1. Ru5Pt7 (space group Cm, monoclinic): r²SCAN calculated band gap with spin-orbit coupling 0.00 eV
2. SrMg3Pt (space group P21/m, monoclinic): r²SCAN calculated band gap with spin-orbit coupling 0.00 eV